Simulation summary

r²SCAN+rVV10 run on OH-terminated α-cristobalite SiO2(101) with 4.9 single Si-OH groups per nm², band of the bend of CH bonded to two C and O (mixed with the umbrella of CH3 bonded to C; 2 modes per cell) at the reacting site after the step O-SiMe3* + AlMe2(OiPr) → O-AlMe(OiPr)* + SiMe4 (earlier: SiMe3(NMe2) binds at O-H and loses NMe2 as HNMe2), slab model with a cell area of 1.6 nm² (remark: not checked against measurements; the product may have lower forms) finished: infrared intensity I⊥ (per cell, field perpendicular to the surface plane) = 7.2 km/mol
DFT (PBEsol) run on a-InGaZnO4 with 6.9 surface OH sites per nm², band of the antisymmetric deformation of CH3 bonded to C (mixed with the scissor of CH2 bonded to C and N; 4 modes per cell) at the reacting site before the step O-H* + O-SiH2(NEt2)* → (O)2SiH2* + HNEt2 (earlier: SiH2(NEt2)2 binds at O-H and loses NEt2 as HNEt2), slab model with a cell area of 1.2 nm² (remark: not checked against measurements; one small patch, and a learned potential made the glass) finished: infrared intensity I⊥ (per cell, field perpendicular to the surface plane) = 5.5 km/mol
DFT (PBEsol) run on hydroxylated α-Al2O3(0001) slab bearing 15.3 bridging OH per square nanometer of surface, band of the antisymmetric C-H stretch of CH3 bonded to Si (6 modes per cell) at the reacting site before the step O-SiMe3* + ZnEt2 → O-ZnEt* + SiMe3Et (earlier: SiMe3(NMe2) binds at O-H and loses NMe2 as HNMe2), slab model with a cell area of 1.4 nm² (remark: not checked against measurements; rough, from few k-points) finished: infrared band strength per cell, summed over the two in-plane axes = 54 km/mol
r²SCAN+rVV10 run on bare GaN(10-10), band of the symmetric Ga-N stretch of N bonded to three Ga and Hf (mixed with the skeletal bend at Ga bonded to four N; 2 modes per cell) at the reacting site after the step Hf(NMe2)4 → Hf(NMe2)3* + NMe2*, slab model with a cell area of 1.0 nm² (remark: not checked against measurements; the product may have lower forms) finished: infrared intensity I⊥ (per cell, field perpendicular to the surface plane) = 0.9 km/mol